Within PBEsol+SOC, NpNi2Ge2 (100) in I4/mmm (8.0 Å film) (remark: not the ground state) is found to have a magnetic moment of 0.71 μB per atom.
Within LAK, substitutional Sb on the Be site in bromellite (beryllium oxide) (1 in 24) is found to have a total spin moment per cell of 1 μB and a max. atomic spin moment ms of 0.302 μB.
A neutral vacancy on the Ge sublattice (site 6 of 6) in Sn2Ge6Se7Te in Pm (32-atom cell, from the pure elements) was studied in rVV10, where its ΔEf equals 1.49 eV.
Within r2SCAN+SOC, ZrAuZn2 (110) in Fm-3m (9.0 Å film) (remark: doubtful) is found to have a DOS within ~0.2 eV of EF of 0.458 states/eV per atom.